r2SCAN+rVV10 run on glassy SiO_x at x = 1.5 (Si44O66 structural model), one triplet O2 molecule, at one cell's bottleneck, in a ring of 7 Si and 7 O atoms, centred 2.32 Å from the nearest atom of the undisturbed glass, closest contact O to O 2.50 Å, at the transition state (remark: the glass is a bond-switching model; the search can miss sites where the gas takes an electron or reacts) finished: sum of the net Bader charges of the molecule's atoms = -0.06 e, ratio of the molecule's spin magnetic moment to its gas-phase value = 0.97, bond distance within the molecule = 1.225 Å, largest single-atom displacement of the glass network = 0.33 Å, glass-network distortion energy ΔE_dist = 0.30 eV
DFT-PBEsol run on isolated Al adatom on V(110) (remark: the same calculation in r2SCAN+rVV10 missed its lab check on metal adatoms) finished: E_ads (vs. isolated atom, negative = bound) = -3.801 eV
harmonic transition-state theory on optB88-vdW//rev-vdW-DF2 run on reaction Ru(dmbd)(CO)3* → Ru(CO)3* + dmbd* on Ru(0001) precovered with 7.5 NH per nm², 1.59 nm² cell, dmbd: 2,3-dimethylbutadiene (remark: the same calculation in rev-vdW-DF2 missed its lab check on clean surfaces' barriers; a ligand is bound by another atom than usual; the layer has a lower arrangement that the search missed; a lower path may have been missed; only an estimate, as no saddle converged; may be too fast, as any rise to the separated fragments isn't counted) finished: log10 of the rate constant of the forward reaction in s⁻¹ at 200 °C = 3.7, log10 of the rate constant of the forward reaction in s⁻¹ at 300 °C = 5.7, log10 of the rate constant of the forward reaction in s⁻¹ at 400 °C = 7.2
rev-vdW-DF2 run on adsorbed Al(CH3CH(CH2)CH3)2[MeC(NMe)2] on the aluminum/rhodium-terminated (110) surface of RhAl, Me-amd: N,N'-dimethylacetamidinate (remark: this method missed its lab check on binding energies) finished: G_ads (harmonic), 10 Pa, 300 °C = 0.03 eV, G_ads (harmonic), 10 Pa, 400 °C = 0.39 eV
r2SCAN+rVV10 run on (-111) facet of monoclinic HfO2 hydroxylated to 2.3 terminal and 2.3 bridging OH sites per nm², band of the bend of CH bonded to two C and Ru (the 4th highest in wavenumber of 4 such; 6 modes per cell) at the reacting site after the step O-H* + Ru(EtCp)(dmpd) → O-Ru(EtCp)* + Hdmpd (dmpd = 2,4-dimethylpentadienyl), 1.3 nm² per periodic cell (remark: such values missed their lab check in r2SCAN+rVV10; the product may have lower forms) finished: minimum harmonic wavenumber among the band's modes = 818 cm-1, upper end of the band's harmonic frequency range = 915 cm-1, harmonic wavenumber ν̃ probed by a surface-normal electric field = 867 cm-1
DFT-r2SCAN run on Ti (titanium) [P63/mmc, #194], free-standing 0.93 nm thick (0001) film, 4-layer slab (remark: this method missed its lab check on elements' work functions; the relaxation wasn't fully converged; magnetic here, unlike the bulk, perhaps spuriously) finished: work function = 3.97 eV
binary-encounter-Bethe (BEB) theory on Hartree-Fock orbitals with an ωB97M-V threshold run on gaseous Ni(CO)2(PMe3), name: dicarbonyl(trimethylphosphine)nickel (remark: not checked against measurements; its ionization threshold is unsure) finished: electron-impact total ionization cross section (TICS) at 10 eV = 0.455 Å², electron-impact total ionization cross section (TICS) at 12 eV = 0.919 Å², electron-impact total ionization cross section (TICS) at 15 eV = 1.98 Å²
ωB97X-D3(BJ) run on gas-phase Rh(hfac)(CO) + HI oxidative addition yielding RhH(hfac)I(CO), hfac: hexafluoroacetylacetonate finished: entropy change of the reaction at 298 K and 1 bar = -148.9 J/(mol K), ΣZPE(products) − ΣZPE(reactants) = 10.8 kJ/mol
transition-state theory with Eckart tunneling on PBE0-D3(BJ)//ωB97X-D3(BJ) run on the gas-phase protolysis ScCl3 + CH3C(O)OH → Sc(CH3C(O)O)Cl2 + HCl (remark: the same calculation in ωB97M-V missed its lab check on rates; in ωB97M-V at 300 °C it's limited by collisions, so only an upper bound; overstated, as the saddle lies below the reactants) finished: log10 of the high-pressure-limit rate constant (cm³ molecule⁻¹ s⁻¹) at 100 °C = -9.5, log10 of the high-pressure-limit rate constant (cm³ molecule⁻¹ s⁻¹) at 200 °C = -9.4, log10 of the high-pressure-limit rate constant (cm³ molecule⁻¹ s⁻¹) at 300 °C = -9.4, log10 of the high-pressure-limit rate constant (cm³ molecule⁻¹ s⁻¹) at 400 °C = -9.4
ωB97X-D3(BJ) run on oxidative addition reaction IrCl(CO)2 + CH3CH2I → Ir(C2H5)ClI(CO)2 in the gas phase finished: Hirshfeld charge of Ir in the first reactant = 0.11 e, d(C–I) of the reacting bond in the second reactant = 2.13 Å, second-reactant Mayer bond order for the C–I bond that undergoes reaction = 1.03, q(C) (Hirshfeld, reacting atom of reactant 2) = -0.08 e
optB88-vdW//rev-vdW-DF2 run on CH2ICH(ads) → CH2CH(ads) + I(ads) on the W(110) surface (remark: the same calculation in rev-vdW-DF2 missed its lab check; the saddle is mainly another motion than the bond's breaking) finished: activation barrier relative to the adsorbed reactant = 0.02 eV
rev-vdW-DF2 run on surface reaction H2O* → OH* + H* on the (111) face of rhodium at an initial methylcyclopentadienyl (MeCp) coverage of 1.9 nm⁻², slab cell with a surface area of 1.57 nm² finished: dTS(O-H), breaking bond = 1.49 Å, modulus of the imaginary harmonic frequency of the transition structure on a rigid slab = 950 cm-1, net charge on the adsorbate at the saddle point (Bader partitioning) = -0.33 e, ΔE_ZPE‡ for the forward reaction = -0.18 eV
ωB97M-V//r2SCAN+rVV10 run on a-SiO2 with free OH at 1.4 per nm², ligand transfer O* + POCl3 → O-POCl2* + Cl*, which hands Cl to a top Si atom (originally bonded to 4 O), 1.45 nm² slab cell (remark: not checked against measurements; a lower path may exist; one patch of a glass that a learned potential made; the site is in a strained three-membered ring; the surface is metastable, as it has a lower form) finished: activation energy from the adsorbed state = 2.42 eV, energy of the transition state relative to the isolated reactants = 1.52 eV, barrier height for the reverse reaction = 3.61 eV, maximum energy climb along the reaction path, from any state to a later one = 2.42 eV
LAK on r2SCAN geometries run on P-4m2 phase of Si3Ge with antimony substituted for 1.04% of its silicon atoms (3.8×10²⁰ dopants per cm³), long-range-ordered alloy, q = 0 dopant with periodic images, nearest neighbors 2 Si and 2 Ge, r2SCAN lattice of the undoped host, site point group mm2, no SOC (remark: the same calculation in HSE06 missed its lab check; another form is close in energy, and other methods may prefer it; the sampled k-points may miss some valleys) finished: Fermi level position above the VBM = 1.177 eV, electron conductivity effective mass = 0.442 m_0, ωp (unscreened) = 1.08 eV
HSE06 (relaxed in HSE06) run on interstitial oxygen in amorphous indium gallium zinc oxide (In:Ga:Zn = 4:2:3), at a site where it rests at charge 0 as a peroxide ion, with O bonded to In at 2.14 Å, In at 2.25 Å, In at 2.34 Å, and O bonded to In at 2.15 Å, Fermi level at the conduction band minimum, against ½O2 (remark: a learned potential made the glass; not checked against measurements, and a related check on crystals missed; one site in one model; includes a lasting rearrangement of the glass) finished: formation energy at charge -2 = -0.39 eV
ωB97M-V//ωB97X-D3(BJ) run on gas-phase ion-pair formation e⁻ + FeCpEt(CO)2 → FeEt(CO)2⁺ + Cp⁻ + e⁻ (remark: not checked against measurements) finished: thermochemical reaction threshold ΔE(0 K) = 8.27 eV
optB88-vdW//rev-vdW-DF2 run on adlayer of EtCp on Al/Ru-terminated RuAl(110), slab cell with a surface area of 1.77 nm² (remark: not checked against measurements) finished: E_f per adsorbate at 0.6 nm⁻² (average, referenced to CH4(g) and H2(g)) = 5.30 eV, E_f per adsorbate at 1.1 nm⁻² (average, referenced to CH4(g) and H2(g)) = 5.29 eV, E_f per adsorbate at 1.7 nm⁻² (average, referenced to CH4(g) and H2(g)) = 5.29 eV, E_f per adsorbate at 2.3 nm⁻² (average, referenced to CH4(g) and H2(g)) = 5.40 eV, E_f per adsorbate at 2.8 nm⁻² (average, referenced to CH4(g) and H2(g)) = 5.66 eV, E_f per adsorbate at 3.9 nm⁻² (average, referenced to CH4(g) and H2(g)) = 6.04 eV
r2SCAN+rVV10 + harmonic transition-state theory on rescaled r2SCAN geometries and vibrations run on TaN (tantalum nitride) [P-6m2, #187], Cl diffusing interstitially, kick-out configuration with Cl in place of N at the energy minimum, transport along the fastest axis [001] (remark: not checked against measurements; the small cell strains the interstitial, raising its energy; the small cell strains the saddle, raising its energy; a lower path may have been missed; most of the impurity would be trapped at vacancies, so a measured diffusivity would be lower; reaching this path from the most stable site may cost more) finished: log₁₀[D(100 °C)/(m² s⁻¹)] = -62.4, log₁₀[D(400 °C)/(m² s⁻¹)] = -37.6, log₁₀[D(800 °C)/(m² s⁻¹)] = -26.1, activation energy for diffusion from the Arrhenius slope at 400 °C = 4.11 eV, log₁₀[D₀/(m² s⁻¹)] at 400 °C = -6.8
HSE06 on r2SCAN geometries run on a-InZnO (In:Zn = 2:1), Zn atom (bonded to 4 O; 3.64 Å from the defect) at interstitial H (charge -1; as a hydroxyl; nearest metals Zn at 2.4 Å, In at 2.8 Å, In at 2.9 Å, In at 3.0 Å and In at 3.1 Å) (remark: such values missed their lab check; a learned potential made the glass; metals trap two of the electrons, and in HSE06 such forms are almost never as stable as charge +1; the sign means little, as η is near 1) finished: C_Q(⁶⁷Zn) = -22.9 MHz
RPBE-D3(0) on r2SCAN+rVV10 geometries run on one N atom on free-standing monolayer 1H-MoS2 with two S vacancies, one in each face and as close as they can be, TS geometry for crossing the membrane (remark: bonds of the sheet break open) finished: net spin magnetisation = 1 μB
DFT-r2SCAN run on a-GaZnO (Ga:Zn = 5:1), O atom (bonded to 2 Ga and 1 Zn; to 3 Ga without the defect; 2.73 Å from the defect) at an O vacancy (charge +2; the missing O was bonded to 3 Ga; nearest metals Ga at 2.1 Å, Ga at 2.6 Å, Ga at 2.7 Å, Ga at 2.9 Å and Ga at 3.8 Å) (remark: such values missed their lab check; a learned potential made the glass; includes a lasting rearrangement of the glass) finished: nuclear quadrupole coupling constant C_Q of ¹⁷O = -5.85 MHz, η (EFG) = 0.73
binary-encounter-Bethe (BEB) theory on G0W0 levels//ωB97X-D3(BJ) run on gaseous SbHBr, name: bromohydridoantimony (remark: not checked against measurements) finished: electron energy at the ionization cross section maximum = 54 eV
ωB97M-V/SMD//B3LYP-D4 run on splitting of the Si–H bond of the silicon-mimicking cluster Si(SiH3)2F-H by a water molecule with H3PO4 assisting in aqueous media, explicit solvation by 3 further H2O, 1 mol dm⁻³ etchant, by an associative mechanism (remark: this method missed its lab check) finished: Gibbs free energy of activation ΔG‡ at 25 °C for the greatest climb from the reactants or any previously reached minimum = 86.6 kJ/mol, log10 k (Eyring, per bond, k in s⁻¹, 25 °C, 1 M etchant) = -2.4, base-10 logarithm of the second-order rate constant per bond in L/(mol·s) from the Eyring equation at 25 °C and infinite dilution = -2.4
rev-vdW-DF2 run on NiCp(NO) adsorbed on Ni-terminated δ-Ni2Si(100) (axes b < a < c) precovered with 5.7 CH3 per nm², slab cell with a surface area of 1.05 nm² (remark: the layer rearranges into a higher form than its reference, and a lower one may exist) finished: q_ads (Bader) = -0.33 e, work function shift upon adsorption = 0.47 eV, maximum harmonic vibrational wavenumber of the adsorbate = 3149 cm-1